Calculated properties

CrPd$_{2}$Ni$_{3}$P$_{3}$ (No. 38) / TPSS (remark: doubtful: it includes the strain energy of another functional's geometry) / mixing enthalpy with respect to P-62m PdNiP and P-62m CrNiP: -21.57 meV/atom